formula; symmetry; system; functional; remark; result; experiment
Y2GaIn2As; #38; 0.5 GPa; DFT-PBE; -; "length of lattice vector a 6.007 angstrom; b lattice parameter 4.454 angstrom; length of lattice vector c 10.44 angstrom; mass density 6.564 g/cm³; mean distance to the closest neighbouring atom 2.961 angstrom; min. As–1NN distance 2.965 angstrom"; -
In3GaSe3S; #156; biaxial ε∥ = -2.4%, (0001) plane; PET-OMAD-S+D3(BJ) (machine-learned potential); -; "ΔE vs. the undeformed cell 9.034 meV atom⁻¹; mean in-plane stress (negative in compression) -2.450 GPa"; -
Zr3NbN4; #123; -; DFT-r2SCAN; -; "length of lattice vector a 3.212 angstrom; length of lattice vector c 9.103 angstrom; mass density 7.471 g/cm³; mean distance to the closest neighbouring atom 2.246 angstrom"; -
TaWN2; #164; -; PET-OMat-S (machine-learned potential); -; enthalpy of formation -0.6 eV/atom; -
Ga2InPAs2; #119; -; GFN1-xTB (tight binding); -; mean atomic volume 24 Å3/atom; -
Mg7Ti; #225; -; DFT-PBEsol; doubtful: it includes the strain energy of another functional's geometry; enthalpy of formation 0.1 eV/atom; -
BaCaTi2O6; #123; [110] axis strained uniaxially by +0.5%; DFT-PBEsol; doubtful; reciprocal of the direction-averaged inverse hole effective mass 1.171 m₀; -
ZrSnO4; -; 2D sheet; DFT (LDA); -; me* 0.36 m₀; -
IrNiCu; P3m1; -; DFT-PBEsol; -; "mass density 14.22 g/cm³; mean distance to the closest neighbouring atom 2.505 angstrom; length of lattice vector a 2.618 angstrom; length of lattice vector c 6.189 angstrom; mean Ir-site bond distance (CN = 12) 2.605 angstrom"; -
In2SeS; #187; -; PET-OMat-S+D3(BJ) (machine-learned potential); -; second-order elastic constant C44 10.60 GPa; -
NbVP2; #44; -; DFT-PBE; -; "length of lattice vector a 3.244 angstrom; b lattice parameter 3.287 angstrom; length of lattice vector c 11.05 angstrom; mass density 5.798 g/cm³; mean distance to the closest neighbouring atom 2.448 angstrom; min. V–1NN distance 2.412 angstrom"; -
HfSnS4; #115; -; DFT-PBE; doubtful; density of states N(E) averaged over approximately EF ± 0.2 eV 0.097 states/eV per atom; -
TiRuO3; R3c; -; MACE-MPA-0 (machine-learned potential); -; enthalpy of formation -2.1 eV/atom; -
Cd5HgZn2Se8; #156; [0001] axis strained uniaxially by -2%; Stillinger-Weber (force field); -; "ΔE vs. the undeformed cell 2.659 meV atom⁻¹; uniaxial stress (tension positive) -1.615 GPa"; -
ZnTe; #216; biaxial ε∥ = -1%, (110) plane; PBE0@PBE; -; calculated smallest valence-to-conduction band gap at the same k-point 2.625 eV; unstrained ZnTe (F-43m): band gap 2.26 eV (bulk)
PbSb2O6-type SrSb2O6; -; [0001] axis strained uniaxially by -3%; DFT-PBEsol; -; me* 0.39 m₀; -